Computed values

cubic Mn2Ir (Fd-3m) | PBEsol+DMFT | largest screened d-shell local moment in the paramagnetic phase: 0.993 μ_B | largest unscreened (instantaneous) d-shell local moment: 2.182 μ_B | quasiparticle mass renormalization: 2.252
orthorhombic BaCdH4F8 (F222), on the lattice of SrCdH4F8 | HSE06 | calculated minimum vertical band gap: 8.247 eV
rhombohedral Co5PdMn2 (R3m) | SevenNet-l3i5 (machine-learned potential) | lowest optical phonon frequency at Γ (imaginary shown as negative): 24.43 cm^-1
rhombohedral ordered CdS0.25Te0.75 (R3m) | B3LYP | calculated VBM–CBM gap: 1.4 eV
orthorhombic PbZrO3 (lead zirconate) (Amm2), +4.5% shear strain between [100] and [010] | optB88-vdW | CBM effective mass: 0.36 m₀
monoclinic Ga4B2N4AsP (Cm) | mBEEF | calculated VBM–CBM gap: 1.3 eV
orthorhombic ordered Cs0.75Na0.25Te (Immm), -0.8% uniaxial strain along [001] | PBEsol (remark: doubtful: the gap is so narrow that the bands may be crossed or inverted) | calculated minimum vertical band gap: 0.655 eV
In2Ga2STe5 (Cm) | PBEsol | density of states N(E) averaged over approximately E_F ± 0.2 eV: 0.066 states/eV per atom
hexagonal LaCu2Ga (P6_3/mmc) | r2SCAN (remark: doubtful) | density of states N(E) averaged over approximately E_F ± 0.2 eV: 0.774 states/eV per atom
Nb8Ru (I4/mmm), +1% uniaxial strain along [100] | SG4 | density of states N(E) averaged over approximately E_F ± 0.2 eV: 1.014 states/eV per atom
AlTi4W5 (P4/mmm) | PBEsol | density of states N(E) averaged over approximately E_F ± 0.2 eV: 1.138 states/eV per atom | C12: 169.3 GPa | C44: 48.09 GPa
trigonal MgYRh2Ge2 (P-3m1) | HSE06 | density of states N(E) averaged over approximately E_F ± 0.2 eV: 0.335 states/eV per atom | Voigt–Reuss–Hill shear modulus: 59.14 GPa | polycrystalline Young's modulus (Hill): 151.5 GPa | C11: 230.4 GPa | C12: 94.76 GPa | C13: 61.78 GPa